Crystal	Symmetry	System	Functional	Remark	Result
orthorhombic TlO$_{4}$Cl	Pnma, no. 62	(100) facet, 9.3 Å slab	MACE-MPA-0 (machine-learned potential)	-	E$_{surf}$ 0.13 J m⁻²
SnSi4CGe4	I-4m2	neutral Si-on-C antisite, 50-atom cell	DFT (PBEsol)	-	N(E) within ~0.4 eV of E$_{F}$ 0.181 states/eV per atom
ε-iron monosilicide	-	Cu$_{Si}$, 1-in-16 replacement	PBEsol+SOC	doubtful: the moment doesn't fit the electron count, so bands are partly filled on this k-mesh	total magnetization of the cell 15.18 μB; maximum atom-resolved spin moment 1.623 μB; max. abs. orbital moment on a single atom 0.052 μB
Ti$_{2}$HfC$_{3}$	I4/mmm, no. 139	(100) facet, 9.4 Å slab	r²SCAN+SOC	-	theoretical band gap 0.00 eV